Simulation summary

Crystal  System  Functional  Remark  Result
a-InGaZnO4  O atom (bonded to 2 Ga and 1 Zn; 2.77 Å from the defect) at interstitial H (charge -1; as H on metal; nearest metals Ga at 1.6 Å, Ga at 2.1 Å, Zn at 3.3 Å, In at 3.3 Å and Ga at 3.3 Å)  HSE06 on r²SCAN geometries  such values missed their lab check; a learned potential made the glass; usually not the lowest form at this charge  ¹⁷O NMR quadrupolar coupling parameter C_Q 3.34 MHz
amorphous In-Ga-Zn oxide (In:Ga:Zn = 4:2:3)  O atom (neighbours Ga at 1.81 Å (which has 4 O), Ga at 1.87 Å (4 O), Ga at 1.91 Å (4 O); 2.42 Å from the defect) at an O vacancy (charge +2; the missing O was bonded to 2 In and 2 Ga; nearest metals Ga at 2.3 Å, In at 2.3 Å, Ga at 2.6 Å, In at 2.6 Å and In at 3.4 Å)  r2SCAN  such values missed their lab check; a learned potential made the glass  ¹⁷O NMR quadrupolar coupling parameter C_Q 5.88 MHz; EFG tensor asymmetry 0.28